DFT results

PBEsol+DMFT gives NbNi (P2_1/m, No. 11) (on the lattice of MoNi) a largest screened d-shell local moment in the paramagnetic phase of 0.132 μB, a largest unscreened (instantaneous) d-shell local moment of 1.737 μB and a quasiparticle mass enhancement factor m*/mb of 1.237. GGA-PBEsol gives AlGa2N4Sc (P-4m2, No. 115) a Debye temperature ΘD from the average sound velocity of 566.3 K. LDA predicts that Al2AsInP2 (P3m1, No. 156) (on the lattice of GaAl2P2As) has a calculated band gap Eg of 1.02 eV. MACE-MPA-0 (machine-learned potential) gives AlInSc2 (Pmmm, No. 47) a G_VRH of 37.62 GPa, a Hill Young's modulus EH of 95.11 GPa, a Voigt-Reuss-Hill Poisson ratio ν_VRH of 0.264, a speed of sound (longitudinal, polycrystalline) of 5.078 km/s, a vt (polycrystal) of 2.875 km/s and a Debye temperature ΘD from the average sound velocity of 344.3 K. r²SCAN gives Ge5Si3 (P-4m2, No. 115) (remark: without LO-TO splitting) a highest Γ-point phonon frequency of 475 cm^-1. PBEsol+D3 predicts that Al2GaSb3 (I-4m2, No. 119) has a V/N of 28.9 Å³/atom. HSEsol gives HMgPRa (P3m1, No. 156) (+1% biaxial strain in the (0001) plane, other dimensions held) a wavenumber of the lowest-lying optical phonon at the Brillouin zone centre (negative if imaginary) of 122.0 cm^-1. GGA-PBEsol gives B2GaSb3 (Imm2, No. 44) a formation energy of 0.29 eV atom⁻¹.